Calculated properties

| crystal | space group | functional | reflectance (450 nm) [%] | reflectance (550 nm) [%] | reflectance (633 nm) [%] | reflectance (650 nm) [%] |
|---|---|---|---|---|---|---|
| Ni5Pt3 | #123 | DFT-r2SCAN | 64 | 68 | 71 | 72 |
| Hf4MoZn3 | #123 | DFT-r2SCAN | 48 | 52 | 52 | 52 |
| YTaIr2Al | #119 | DFT-r2SCAN | 44 | 44 | 46 | 47 |
| Pd5CuAl4 | P4/mmm | DFT-r2SCAN | 35 | 62 | 73 | 75 |
| CoAl2Si2 | #12 | DFT-r2SCAN | 53 | 53 | 55 | 55 |
| LaPd2Al5 | #71 | DFT-r2SCAN | 58 | 59 | 56 | 55 |
| Zr4GeN2 | Cmcm | DFT-r2SCAN | 42 | 51 | 54 | 54 |
| Ti2Ta6W | #164 | DFT-r2SCAN | 45 | 43 | 55 | 58 |
| ordered Ta0.5Nb0.5Pd2 | #47 | DFT-r2SCAN | 51 | 51 | 54 | 55 |
| Sc3Ag4Si4 | #71 | DFT-r2SCAN | 49 | 52 | 52 | 51 |
| Pd5Au6In | #65 | DFT-r2SCAN | 51 | 57 | 61 | 62 |
| NbPd5Al | P4/mmm | DFT-r2SCAN | 62 | 65 | 58 | 58 |
| La4CeN5 | #79 | DFT-r2SCAN | 27 | 26 | 23 | 22 |
| La2AgAu4Al3 | #115 | DFT-r2SCAN | 48 | 57 | 60 | 60 |
| LaIrCu4 | Cmmm | DFT-r2SCAN | 58 | 66 | 65 | 65 |
| Sr2RhPtN | #123 | DFT-r2SCAN | 51 | 52 | 50 | 50 |